{"formula": "IrCu2", "sg": "#139", "xc": "PET-OMat-S (machine-learned potential)", "E_form [eV/atom]": 0.1}
{"formula": "ScInN2", "sg": "#156", "xc": "PBE", "E_form [eV/atom]": -0.8}
{"formula": "wurtzite BP", "sg": "P63mc", "xc": "PBE", "E_form [eV/atom]": -0.4, "experiment": "BP (phase not stated): formation enthalpy = -27.6 kcal/mol (298 K, crystalline, fluorine bomb calorimetry)"}
{"formula": "NaLi5S3", "sg": "Imm2", "xc": "PBEsol", "E_form [eV/atom]": -1.3}
{"formula": "Ta3VC4", "sg": "#65", "xc": "PBE", "E_form [eV/atom]": -0.6}
{"formula": "ZrTiHf2N4", "sg": "#119", "xc": "revPBE", "remark": "doubtful: it includes the strain energy of another functional's geometry", "E_form [eV/atom]": -1.7}
{"formula": "Sc4Se3N", "sg": "#221", "xc": "PBE", "E_form [eV/atom]": -1.3}
{"formula": "LiHgAs", "sg": "#216", "xc": "r²SCAN+rVV10", "E_form [eV/atom]": -0.4}
{"formula": "Ta2MoN3", "sg": "#174", "xc": "rVV10", "E_form [eV/atom]": -0.8}
{"formula": "C15 CaPd2", "sg": "#227", "xc": "revPBE", "E_form [eV/atom]": -0.7}
{"formula": "AlB2-type lutetium diboride", "sg": "#191", "xc": "SevenNet-0 (machine-learned potential)", "E_form [eV/atom]": -0.7}
{"formula": "Li2AuGe", "sg": "F-43m", "xc": "PBEsol+D3(BJ)", "remark": "doubtful: it includes the strain energy of another functional's geometry", "E_form [eV/atom]": -0.6}
{"formula": "GaB2P3", "sg": "#119", "xc": "MS2", "remark": "doubtful: it includes the strain energy of another functional's geometry", "E_form [eV/atom]": -0.3}
{"formula": "AlIrAgCu", "sg": "#156", "xc": "optB88-vdW", "E_form [eV/atom]": -0.1}
{"formula": "CsCl-type LuMg", "xc": "PBEsol", "E_form [eV/atom]": 0.0}
{"formula": "IrPt", "sg": "#187", "xc": "r2SCAN", "E_form [eV/atom]": 0.2}
{"formula": "Mg3CdTe4", "sg": "#8", "xc": "PET-OMAD-S (machine-learned potential)", "E_form [eV/atom]": -0.7}
{"formula": "MgCuO2", "sg": "R3m", "xc": "r2SCAN", "E_form [eV/atom]": -1.7}
{"formula": "WTiN", "sg": "R3m", "xc": "r2SCAN", "E_form [eV/atom]": -0.8}
{"formula": "LiPbF3", "sg": "#221", "xc": "r²SCAN+D3(BJ)", "remark": "doubtful: it includes the strain energy of another functional's geometry", "E_form [eV/atom]": -2.8}
{"formula": "TaInN2", "sg": "P3m1", "xc": "PBEsol", "E_form [eV/atom]": -0.4}
{"formula": "TiMoN", "sg": "#156", "xc": "PBE", "remark": "doubtful: it includes the strain energy of another functional's geometry", "E_form [eV/atom]": -0.8}
{"formula": "NiCu2Al", "sg": "F-43m", "xc": "PBEsol", "E_form [eV/atom]": -0.3}
{"formula": "NiAgCu2", "sg": "#139", "xc": "optB88-vdW", "E_form [eV/atom]": 0.1}